Calculated properties

the formation of the CF2CI⁺/F⁻ ion pair in electron collisions with free C2F3I molecules (parent molecule: trifluoroiodoethylene) was studied in CCSD(T)//ωB97X-D3(BJ) (remark: not checked against measurements), where its thermodynamic threshold (T = 0 K) equals 10.33 eV.
Within B2GP-PLYP-D3(BJ)//ωB97X-D3(BJ), the formation of the SF⁺/F⁻ ion pair in electron collisions with free SF2 molecules (remark: not checked against measurements) is found to have a thermodynamic threshold (T = 0 K) of 10.41 eV.
Within r²SCAN on r²SCAN+rVV10 geometries, one Ar atom in Si28B6P4O75 glass (a borophosphosilicate with Si, B and P in the atomic proportions 14:3:2) (remark: not checked against measurements; the glass is a bond-switching model) is found to have a median over 5 cells of the minimum solution energy (relative to the free gas, negative if bound) of -0.03 eV.
Within r²SCAN-D4//ωB97X-D3(BJ), the electron-attachment-induced cleavage of vapor-phase GaCl3(CO) into neutral GaCl2(CO) and the atomic chlorine anion (remark: not checked against measurements) is found to have a thermodynamic threshold (T = 0 K) of 0.67 eV.
Within PBE0-D3(BJ)//ωB97X-D3(BJ), the gas-phase dissociative ionization e⁻ + Si(allyl)Me3 → Si(allyl)Me2 + CH3⁺ + 2 e⁻ (remark: not checked against measurements) is found to have a thermodynamic threshold (T = 0 K) of 13.62 eV.
V4Al23 (P6_3/mmc) was studied in rev-vdW-DF2, where its closest Al–Al separation equals 2.728 Å, its d_min(Al-V) equals 2.524 Å and its closest V–V separation equals 2.639 Å.
An O atom (neighbours Zn at 2.10 Å (which has 4 O), In at 2.15 Å (5 O), In at 2.16 Å (3 O), In at 2.36 Å (6 O); 2.87 Å from the defect) at an O vacancy (charge +1; the missing O was bonded to 2 In and 1 Zn; nearest metals In at 2.0 Å, In at 2.5 Å, Zn at 2.7 Å, Ga at 3.3 Å and In at 3.6 Å) in a-InGaZnO4 (low density, 4.75 g/cc) was studied in HSE06 on r²SCAN geometries (remark: not checked against measurements; a learned potential made the glass; this form is never the stable one in HSE06), where its isotropic ¹⁷O hyperfine constant a_iso equals -53.9 MHz, its ¹⁷O hyperfine principal value (smallest in magnitude) equals -39.7 MHz, its principal value of A(¹⁷O) with the second-largest magnitude equals -40.2 MHz and its principal ¹⁷O HFCC (largest in magnitude) equals -81.8 MHz.
An O atom (neighbours Zn at 1.92 Å (which has 4 O), Zn at 1.94 Å (4 O), Zn at 1.95 Å (4 O), Zn at 2.14 Å (4 O); 2.42 Å from the defect) at interstitial H (charge -1; as H on metal; nearest metals Zn at 1.6 Å, Zn at 1.7 Å, Zn at 2.7 Å, Zn at 2.7 Å and Zn at 2.8 Å) in amorphous indium zinc oxide with an atomic In:Zn ratio of 1:5 was studied in LAK on r²SCAN geometries (remark: such values missed their lab check; a learned potential made the glass; usually not the lowest form at this charge), where its NQCC C_Q for ¹⁷O equals 2.81 MHz and its η (EFG) equals 0.73.
Within scalar-relativistic r²SCAN, a single gas-phase pair of neutral Si and Mo atoms (most stable electronic state found) is found to have a highest occupied molecular orbital (HOMO) energy at r = 0.5 Å of -5.03 eV, a highest occupied molecular orbital (HOMO) energy at r = 0.6 Å of -4.57 eV, a highest occupied molecular orbital (HOMO) energy at r = 0.7 Å of -4.48 eV, a highest occupied molecular orbital (HOMO) energy at r = 0.8 Å of -4.79 eV, a highest occupied molecular orbital (HOMO) energy at r = 0.9 Å of -4.54 eV and a highest occupied molecular orbital (HOMO) energy at r = 1 Å of -3.50 eV.
the reactant complex of the gas-phase reaction Ru(chd)(CO)2 + cyclo[NHSiH2NHSiH2] → RuH(cyclo[NSiH2NHSiH2])(chd)(CO)2 (singlet; second reactant: a molecular model of a silazane ring of two Si; surface modeled: silicon nitride; chd: 1,3-cyclohexadiene) was studied in PW6B95-D3(BJ)//ωB97X-D3(BJ) (remark: not checked against measurements; a structure keeps a stray imaginary mode), where its enthalpy minus the summed enthalpies of the isolated reactants, all at 298 K equals -116.5 kJ/mol.
Within scalar-relativistic r²SCAN, a single gas-phase pair of neutral B and Ir atoms (lowest electronic state found, head-on collision, vs. center-of-mass energy) (remark: not checked against measurements) is found to have a distance of closest approach r_0 at E = 1000 eV of 0.4206 Å and a distance of closest approach r_0 at E = 3000 eV of 0.2754 Å.
The reaction NH3(g) + CH3* → NH2* + CH4(g) (exchange with a surface group; the molecule's H atom bonds to the surface group's C atom, and the rest of the molecule stays on the surface) at a surface Ga atom on (0001)-oriented GaN with an otherwise H-terminated surface and one Al in place of the nearest top atom of the same kind that is not bound to the reacting site (0.75 ML H coverage, H on an adjacent Ga, 1.05 nm² surface cell) was studied in r²SCAN+rVV10, where its transition-state interatomic distance of the H–C bond made in the reaction equals 1.26 Å, its d(N–H) at the TS (bond cleaved) equals 1.56 Å, its d(Ga–C) at the TS (bond cleaved) equals 2.24 Å and its lower bound on ν‡ (imaginary mode, absolute value) equals 793 1/cm.